Calculated properties

At the DFT-LDA level, RuCo (space group Pm) (-0.75% biaxial strain in the (001) plane) shows an electronic DOS in a window of about ±0.2 eV centered on the Fermi energy of 1.379 states/eV per atom, an electron spin polarization in an energy window around EF of -1.08 % and a largest local spin magnetic moment μ_spin of 1.037 μB.
According to PBE+D3(BJ), Ga₂S₂Se (space group P3̄m1, no. 164) (at 2 gigapascals) has an electronic DOS in a window of about ±0.2 eV centered on the Fermi energy of 0.410 states/eV per atom.
According to r2SCAN+D3(BJ), In (space group Pm3̄m, no. 221) has an electronic DOS in a window of about ±0.2 eV centered on the Fermi energy of 0.503 states/eV per atom and an average Fermi velocity of 14.43 10⁵ m/s.
At the SCAN level, PdCoFe₂ (space group P4/mmm, no. 123) ((001) in-plane biaxial strain of -3.6%) shows an electronic DOS in a window of about ±0.2 eV centered on the Fermi energy of 0.550 states/eV per atom, an average Fermi velocity of 4.319 10⁵ m/s, an electron spin polarization in an energy window around EF of -49.76 % and a largest local spin magnetic moment μ_spin of 3.057 μB.
According to GGA-PBEsol, Cu5NiSn2 (space group Amm2) (-2% biaxial strain in the (010) plane) has an electronic DOS in a window of about ±0.2 eV centered on the Fermi energy of 0.388 states/eV per atom and an avg. in-plane stress (+ = tension) of -3.003 GPa.
At the WC level, Nb3Mo3PtAl (space group R3) shows an electronic DOS in a window of about ±0.2 eV centered on the Fermi energy of 1.190 states/eV per atom.
According to GGA-PBE, B2 LaMg (space group Pm-3m) (+0.5% biaxial strain in the (110) plane) has an electronic DOS in a window of about ±0.2 eV centered on the Fermi energy of 1.062 states/eV per atom, an average Fermi velocity of 3.381 10⁵ m/s, a ΔE vs. the undeformed cell of 0.366 meV per atom and an avg. in-plane stress (+ = tension) of 0.389 GPa.
At the PBEsol+SOC level, ordered PtGe₀.₅Si₀.₅ (space group P2₁/m, no. 11) ((010) in-plane biaxial strain of +3%) shows an electronic DOS in a window of about ±0.2 eV centered on the Fermi energy of 0.287 states/eV per atom.
At the GGA-PBEsol level, V₂PbBaSe₆ (space group P6̄m2, no. 187) (at 6 gigapascals) shows an electronic DOS in a window of about ±0.2 eV centered on the Fermi energy of 0.746 states/eV per atom, an electron spin polarization in an energy window around EF of 66.60 % and a largest local spin magnetic moment μ_spin of 0.650 μB.
At the DFT-LDA level, GaIn₂NAs₂ (space group P3m1, no. 156) shows an electronic DOS in a window of about ±0.2 eV centered on the Fermi energy of 0.117 states/eV per atom.
At the MS2 level, VPt2Se4Te2 (space group P-3m1) shows an electronic DOS in a window of about ±0.2 eV centered on the Fermi energy of 0.340 states/eV per atom, an electron spin polarization in an energy window around EF of 49.71 % and a largest local spin magnetic moment μ_spin of 1.761 μB.
According to r²SCAN, H₂TaNbSe₆ (space group Fm3̄m, no. 225) (at 4 gigapascals) has an electronic DOS in a window of about ±0.2 eV centered on the Fermi energy of 0.892 states/eV per atom.
According to GGA-PBE, AlB₄N₄P (space group R3m, no. 160) ((0001) plane strained biaxially by +1.5%, remaining dimensions unchanged) has an electronic DOS in a window of about ±0.2 eV centered on the Fermi energy of 0.029 states/eV per atom, a ΔE vs. the undeformed cell of 6.096 meV per atom and an avg. in-plane stress (+ = tension) of 8.199 GPa.
At the GGA-PBEsol level, ordered Ta₀.₅Nb₀.₅C (space group P6̄m2, no. 187) shows an electronic DOS in a window of about ±0.2 eV centered on the Fermi energy of 0.814 states/eV per atom and an average Fermi velocity of 3.570 10⁵ m/s.
According to GGA-PBE, AlInMnNi (space group P4/mmm) (+2% biaxial strain in the (001) plane) has an electronic DOS in a window of about ±0.2 eV centered on the Fermi energy of 0.564 states/eV per atom, an electron spin polarization in an energy window around EF of -3.17 %, a largest local spin magnetic moment μ_spin of 2.898 μB, a ΔE vs. the undeformed cell of 3.793 meV per atom and an avg. in-plane stress (+ = tension) of 2.198 GPa.
According to r²SCAN, NbTiSr₂O₆ (space group P4/mmm, no. 123) (+0.8% axial strain in the [110] direction) has an electronic DOS in a window of about ±0.2 eV centered on the Fermi energy of 0.199 states/eV per atom, a ΔE vs. the undeformed cell of 0.565 meV per atom and a σ (uniaxial, tension positive) of 2.020 GPa.
At the GGA-PBEsol level, AlScLaN₃ (space group P3m1, no. 156) (in the YScAlN₃ lattice) shows an electronic DOS in a window of about ±0.2 eV centered on the Fermi energy of 0.089 states/eV per atom.
At the PBEsol+SOC level, Pd3IrPt2Ge3 (space group Pm) (+3% biaxial strain in the (010) plane) shows an electronic DOS in a window of about ±0.2 eV centered on the Fermi energy of 0.383 states/eV per atom.
At the PBE+D3(BJ) level, ReSeTe (space group P6̄m2, no. 187) shows an electronic DOS in a window of about ±0.2 eV centered on the Fermi energy of 0.855 states/eV per atom, an electron spin polarization in an energy window around EF of 13.34 % and a largest local spin magnetic moment μ_spin of 0.536 μB.
At the r2SCAN+rVV10 level, NbSbBr (space group P3m1, no. 156) ((0001) in-plane biaxial strain of -0.5%) shows an electronic DOS in a window of about ±0.2 eV centered on the Fermi energy of 0.583 states/eV per atom and an average Fermi velocity of 4.005 10⁵ m/s.
At the GGA-PBE level, Ti₂NaO₃ (space group P3̄m1, no. 164) shows an electronic DOS in a window of about ±0.2 eV centered on the Fermi energy of 0.348 states/eV per atom.
According to r2SCAN+rVV10+SOC, a sheet of ZrSnSe3Te (-1.5% biaxial strain in its plane) has an electronic DOS in a window of about ±0.2 eV centered on the Fermi energy of 0.155 states/eV per atom, a ΔE vs. the undeformed cell of 4.800 meV per atom and a mean in-plane stress (σxx + σyy)/2 (negative in compression) of -1.225 N/m.
According to r²SCAN, Ti4Si3Ge (space group Fmmm) (+2.4% uniaxial strain along [001]) has an electronic DOS in a window of about ±0.2 eV centered on the Fermi energy of 0.565 states/eV per atom, a ΔE vs. the undeformed cell of 1.390 meV per atom and a σ (uniaxial, tension positive) of 1.526 GPa.
According to rSCAN, BiInNi₆ (space group Pmm2, no. 25) (remark: doubtful) has an electronic DOS in a window of about ±0.2 eV centered on the Fermi energy of 0.776 states/eV per atom.